Calculated properties

crystal; space group; system; method; remark; result
Mn substituting for Ni at the coincidence interface of Si-terminated NiSi2(111) with O-terminated α-quartz SiO2(0001); -; substituting for Ni 2.3 Å from the interface plane, one solute atom per 0.88 nm², matched at 7:4 surface cells, rotated by 19.1°, SiO2 strained by 2.4% and 2.4%; r2SCAN meta-GGA; "not checked against measurements; an idealized interface, with no sites tried inside the SiO2; the partner has distorted"; energy change on moving the solute from a substitutional site in bulk NiSi2 to the segregation site 1.09 eV
rutile TiO2 with 1 In for Ti and 1 interstitial Li in 16 formula units; -; lowest arrangement found, stress-free, space group P1, the ideal rutile cell's axes a ≤ b; r2SCAN+rVV10; "not checked against measurements; the rutile cell can't hold a distortion that may lower it"; "lattice parameter a 4.600 Å; cell parameter along the b axis 4.666 Å; lattice parameter c 2.965 Å; V/f.u. 31.82 Å³; largest departure of a unit-cell angle from 90° 0.1 deg"
bare Co(0001); -; ordered monolayer of the phosphonic acid C10H6F17O3P (R-PO(OH)2 → RPO3H* + ½ H2, R = 1H,1H,2H,2H-perfluorodecyl), 2.72 molecules per nm², 1 per cell; optB88-vdW on rev-vdW-DF2 geometries; not checked against measurements; average reaction energy per adsorbate (uncoated surface and gas as reference, negative = favourable) -2.40 eV
product adduct in the gas-phase ligand-exchange reaction of Ti(CH3)2Cl2 with Al(CH3)3 to give Ti(CH3)3Cl and Al(CH3)2Cl; -; singlet; ωB97M-V//ωB97X-D3(BJ); not checked against measurements; H − H(separated reactants) at 298 K -60.2 kJ/mol
gas-phase dissociative ionization e⁻ + MgCl(NEtMe) → MgCl + NEtMe⁺ (rearranged) + 2 e⁻; -; -; ωB97M-V//ωB97X-D3(BJ); not checked against measurements; 0 K thermochemical threshold energy 8.15 eV
wurtzite gallium(III) nitride; -; Ge_Ga-In_Ga pair, charge +1, atom: Ge with 4 N at 1.86 to 1.89 Å, part of the defect; r2SCAN ΔSCF; such values missed their lab check; "Ge 2p core-level shift with respect to Ge_Ga in the +1 charge state -0.05 eV; initial-state Ge 2p binding-energy shift with respect to the Ge_Ga defect with charge +1 -0.05 eV; core-hole screening contribution to the Ge 2p binding-energy shift with respect to substitutional Ge_Ga with charge +1 0.00 eV"
ruthenium metal; Fm-3m; in shear on (001) along [110], other stresses relaxed; DFT (PBEsol); -; "Cauchy shear stress at 1.4% shear strain 3.69 GPa; Cauchy shear stress at 3.5% shear strain 9.23 GPa"
gaseous W(CO)5(py)⁻; -; doublet, anion of: pentacarbonyl(pyridine)tungsten; ωB97X-D3(BJ); -; "Hirshfeld partial charge on tungsten 0.06 e; lowest Hirshfeld charge on any carbonyl ligand -0.23 e; Hirshfeld charge of the most positive CO ligand -0.07 e; summed Hirshfeld atomic charges of the pyridine ligand -0.54 e; net Hirshfeld spin population at the W site 0.00; minimum Hirshfeld spin population on a single CO ligand 0.01"
monolayer SnGeSeTe adopting the SnS structure, with Ge and Te located above Sn and Se; -; in a form with the polar displacement along the diagonal, on its own relaxed lattice; DFT-LDA; not checked against measurements; energy measured from that of the polar phase 0.51 meV per 4-atom cell
SiH2Cl2* on Mo3Si(110) (Si-terminated) with 17.7 Mo per nm² pre-adsorbed; -; 1.35 nm² cell; RPBE//rev-vdW-DF2; "the same calculation in rev-vdW-DF2 missed its lab check on clean surfaces; an adsorbed state may be short-lived; it may split as it lands"; E_ads (negative if bound) -0.22 eV
amorphous In-Ga oxide (In:Ga = 1:1); -; "11 non-hydroxyl O atoms (those within 4 Å of the defect) at interstitial H (charge +1; as a hydroxyl; nearest metals In at 2.5 Å, In at 2.6 Å, In at 2.7 Å, Ga at 2.8 Å and Ga at 2.8 Å)"; r2SCAN meta-GGA; "not checked against measurements; a learned potential made the glass; includes a lasting rearrangement of the glass; without the cell's charged background, about 0.2 eV higher per unit of positive charge"; average initial-state O 1s core-level binding energy shift relative to the same atoms in the defect-free structure 0.07 eV
gas-phase dissociative ionization e⁻ + SnEt2Cl → SnEt2⁺ + Cl + 2 e⁻; -; -; CCSD(T)//ωB97X-D3(BJ); not checked against measurements; 0 K thermochemical threshold energy 10.49 eV
wurtzite ZnO, clean (10-10) surface; -; ordered monolayer of the carboxylic acid C12H25NO2 (R-COOH → RCOO* + H*, R = 11-aminoundecyl, H* on a surface anion), 2.98 molecules per nm², 1 per cell; r2SCAN+rVV10 on rev-vdW-DF2 geometries; not checked against measurements; average reaction energy per adsorbate (uncoated surface and gas as reference, negative = favourable) -3.44 eV
amorphous In-Ga-Zn oxide (In:Ga:Zn = 2:1:1); -; "O atom (neighbours Ga at 1.84 Å (which has 4 O), In at 2.12 Å (4 O), In at 2.18 Å (5 O); 3.22 Å from the defect) at an O vacancy with one H 2.3 Å away (charge 0; as H on metal; the missing O was bonded to 4 In; the metals nearest to the vacant site are In at 1.9 Å, In at 2.3 Å, In at 2.6 Å, In at 2.8 Å and In at 3.5 Å)"; HSE06 on r2SCAN geometries; "a learned potential made the glass; this form is never the stable one in HSE06"; "local s spin magnetization inside the PAW sphere 0.007 electrons; α minus β p-electron population in the atom's PAW sphere 0.048 electrons"
gas-phase dissociative ionization e⁻ + Hnacnac → CH3NHCCHC(CH3)NCH3 + CH3⁺ + 2 e⁻; -; parent molecule: N,N'-dimethyl-2,4-pentanediimine (enamine); CCSD(T)//ωB97X-D3(BJ); -; 0 K thermochemical threshold energy 14.08 eV
amorphous In-Zn oxide (In:Zn = 2:1); -; "In atom (neighbours O at 2.04, 2.15, 2.16, 2.21 and 2.24 Å; nearest metal Zn at 3.15 Å; 2.49 Å from the defect) at an O vacancy (charge +2; the missing O was bonded to 3 In and 1 Zn; nearest metals Zn at 2.0 Å, In at 2.4 Å, In at 2.5 Å, In at 2.6 Å and In at 3.3 Å)"; LAK on r2SCAN geometries; "such values missed their lab check, which had only other elements; a learned potential made the glass"; "¹¹⁵In quadrupolar coupling constant C_Q -169 MHz; quadrupolar asymmetry 0.34"
pristine Al(111); -; "band of the scissor of CH2 bonded to C and Ru (mixed with the C-C stretch of CH2 bonded to C and Ru; 2 modes per cell) at the reacting site after the step Ru(dmbd)(CO)3 → Ru(dmbd)(CO)2* + CO* (dmbd = 2,3-dimethylbutadiene), 1.1 nm² cell"; rev-vdW-DF2; "not checked against measurements; the product may have lower forms"; out-of-plane IR intensity per cell 0.6 km/mol
bimolecular oxidative-addition reaction between IrH(PF3)3(g) and NH3(g) producing IrH2(NH2)(PF3)3(g); -; -; transition-state theory with Eckart tunneling on PW6B95-D3(BJ)//ωB97X-D3(BJ); "the same calculation in ωB97M-V missed its lab check on rates; in ωB97M-V at 300 °C it's limited by the product's own Gibbs energy, so only an upper bound; a species has a lower, rearranged form; needs a change of spin, so may be far slower; may be far slower at low pressure; strong spin-orbit coupling is left out; the path may end in a higher isomer of the product; a species is a high-lying triplet, not what would really form"; "common logarithm of the limiting high-pressure second-order rate constant in cm³/(molecule·s) at 100 °C via the singlet pathway -46.5; common logarithm of the limiting high-pressure second-order rate constant in cm³/(molecule·s) at 200 °C via the singlet pathway -39.4; common logarithm of the limiting high-pressure second-order rate constant in cm³/(molecule·s) at 300 °C via the singlet pathway -34.7; common logarithm of the limiting high-pressure second-order rate constant in cm³/(molecule·s) at 400 °C via the singlet pathway -31.3"
aqueous [TeF5(OH)]²⁻; -; distorted octahedral, singlet; B3LYP-D4/C-PCM with no outer waters; -; "min. bond length (Te-F) 2.021 Å; longest Te–F bond length 2.339 Å; r(Te-OH) 2.019 Å"
reaction Rh(CH2CHCHCH2)(Cp)* + H* → Rh(CH2CHCHCH2)* + CpH* on Rh(100); -; -; r2SCAN+rVV10//rev-vdW-DF2; "the same calculation in rev-vdW-DF2 missed its lab check; an adsorbate's ring lies on the surface, and has nearly left its metal; the saddle is only one stage's, and another may be higher; DFT didn't follow the whole path"; E_TS − E_IS, with the reactants adsorbed separately as the initial state 1.07 eV
reactant-side complex (gas-phase protolysis, RhF6 + HCl → RhClF5 + HF); -; quartet; ωB97X-D3(BJ); -; "interatomic distance R(Rh-F) for the bond cleaved during the reaction 2.01 Å; Rh-F MBO (bond broken on reaction) 0.39; interatomic distance R(H-Cl) for the bond cleaved during the reaction 1.29 Å; H-Cl MBO (bond broken on reaction) 0.94; r(Rh–Cl) for the bond made in the reaction 3.38 Å; MBO(Rh–Cl) for the bond formed during the reaction 0.04"
A-type lanthanum(III) oxide; -; C_La, net spin 1 μB at charge -2 and 2 μB at charge -3, in a metastable form at charge -3; r2SCAN meta-GGA; "it has rearranged away from the named sites; one charge is never the lowest (negative U); the same atoms are lower as another defect; the host also self-traps holes; such values missed their lab check"; free-to-bound emission linewidth at 0 K (hole capture in charge state -3) 0.43 eV
Si0.5Ge0.5(100), with OH on each dimer's Si and H on its Ge, on alternate sides of the row; -; etch step (*Ge)2(*GeH)Si(OH) + H2O(g) + H2O(g) → (*Ge)2Si(OH)2 + *GeH2 + H2O(g) (H2O breaking the Si-Ge dimer bond, with a second H2O as the proton's relay), at the Si that starts bonded to O at 1.66, Ge at 2.39, Ge at 2.39 and Ge at 2.46 Å, whose 2.46 Å bond breaks, 1.22 nm² cell; r2SCAN+rVV10; one random arrangement of the alloy; "ΔE_ZPE, adsorbed reactant to TS -0.05 eV; zero-point energy correction to the TS energy with respect to the isolated reactants 0.15 eV; ΔZPE for co-adsorption of both molecules prior to reaction 0.20 eV; change in zero-point energy from isolated reactants to isolated products 0.01 eV"
β-Si3N4(10-10) with 4.5 NH2 and 4.5 NH per nm²; -; etch step (*N)3Si(NH2) + HF(g) → (*N)2SiF(NH2) + *NH (HF breaking the Si-N back bond), 1.32 nm² cell; transition-state theory on HSE06-D3(BJ)//r2SCAN+rVV10; "r2SCAN+rVV10 missed its lab check on barriers; a higher saddle may lie on the way"; "base-10 logarithm of the reaction rate in s⁻¹ per unoccupied site, starting from the gaseous reactant at 1 Torr and 250 °C -7.3; base-10 logarithm of the reaction rate in s⁻¹ per unoccupied site, starting from the gaseous reactant at 1 Torr and 600 °C -3.3; log₁₀ of the surface reaction rate constant k (s⁻¹) from the adsorbed state at 25 °C -18.2; log₁₀ of the surface reaction rate constant k (s⁻¹) from the adsorbed state at 250 °C -4.9; log₁₀ of the surface reaction rate constant k (s⁻¹) from the adsorbed state at 600 °C 2.2"
scandium-containing Σ = 3 (111)[1-10] symmetrical tilt (coherent twin) boundary in face-centred cubic Cu; -; substituting for Cu, 3.01 solute atoms per nm²; r2SCAN meta-GGA; the solute's site lies off the boundary plane; "min. Sc-Cu interatomic distance, d_min 2.53 Å; Bader charge of the Sc solute 1.49 e; segregation-induced normal expansion of the grain boundary, relative to the undecorated boundary 0.16 Å"
a Si dangling bond (backed by three O) near the interface of SiO2 on Si0.5Ge0.5(001) strained to Si; -; 3.6 Å into the amorphous SiO2 from interface 2, total charge 0, reaction: Si-H + H′2 → Si-H′ + HH′; r2SCAN + transition-state theory with a kT/h prefactor; "one path at one site in one model; an end point may not be fully relaxed; the same calculation in HSE06 missed its lab check"; "log10 of the ZPE-corrected forward rate constant in s⁻¹ at 125 °C -16.5; log10 of the ZPE-corrected forward rate constant in s⁻¹ at 400 °C -4.3"
O vacancy in amorphous In–Ta–O with a cation ratio In:Ta of 5:1; -; -; HSE06 (relaxed in HSE06); "a learned potential made the glass; probably too shallow; leaves out levels buried in the valence band; some of its traps are shallow in r2SCAN, and may ionise in a larger cell"; standard deviation over sites of the occupied Kohn-Sham defect level, charge 0 0.47 eV
Zn cluster (n = 6) deposited on α-cristobalite SiO2(101) with 4.9 Q³ (single) silanols per nm²; -; lowest form found, unreacted with the surface; HSE06+D3(BJ)//r2SCAN+rVV10; the same calculation in r2SCAN+rVV10 missed its lab check; "E_b/n relative to isolated adatoms (positive = attractive) 0.10 eV; E_b/n relative to isolated gas-phase atoms (positive = bound) 0.39 eV; binding energy relative to separate adsorbed clusters of 4 and 2 atoms (positive if bound) 0.19 eV"
zinc-blende GaP; F-43m; Sb on Ga's site, charge -1, spin 1/2, about C3v symmetry, nucleus: P with 4 Ga at 2.36 to 2.37 Å, 3.85 Å from the atom with the most spin, mean of 3 alike; HSE06 hybrid DFT; -; "atomic spin population (Voronoi partitioning) 0.012 electrons; integrated s spin density inside the atomic PAW sphere 0.002 electrons; net p-electron spin within the atom's projector augmented-wave sphere 0.002 electrons; d-orbital spin population in the atom's PAW sphere 0.001 electrons"
Sr5Ti4O13 in the Ruddlesden-Popper structure with 1 substitutional Ca on the Sr sublattice per 2-formula-unit cell; -; stress-free, space group P1, the ideal Ruddlesden-Popper cell's axes a ≤ b; DFT (PBEsol); "not checked against measurements; the cell is polar, so this may be a frozen ferroelectric's response; includes local shifts around the defects"; formal-charge ionic polarization 3.3 μC/cm²
pristine RuO2(110); -; ordered monolayer of the carboxylic acid C9H18O2 (R-COOH → RCOO* + H*, R = octyl, H* on a surface anion), 3.4 molecules per nm², 2 per cell; rev-vdW-DF2; "this kind of calculation missed its lab check; r2SCAN+rVV10's magnetism here may be an artefact; without spin, though the layer may be magnetic"; monolayer height, measured from the uncoated surface's highest atom to the molecules' highest atom with H omitted 7.8 Å
a 2-atom Sb cluster on bare TiC(100); -; lowest form found, unreacted with the surface; RPBE; the same calculation in r2SCAN+rVV10 missed its lab check; "E_b/n relative to isolated adatoms (positive = attractive) 0.50 eV; reaction energy for cluster(N) → cluster(N−1) + isolated adatom, all adsorbed 1.01 eV; E_b/n relative to isolated gas-phase atoms (positive = bound) 2.53 eV"